DFT results

cubic TlI
functional: DFT (PBEsol)
formation energy: -0.57 eV per atom
experimental value: TlI (Cmcm): formation enthalpy -123.5 kJ/mol

CuLa<sub>3</sub>O<sub>2</sub>S<sub>3</sub> in Pnma
functional: DFT (r2SCAN)
formation energy: -2.69 eV per atom

Gd5Si3 in P63/mcm
functional: r²SCAN0
formation energy: -0.74 eV per atom

Pb3O4 in P42/mbc
functional: revTPSS
formation energy: -1.01 eV per atom
experimental value: formation enthalpy -172.4 kcal/mol (291 K)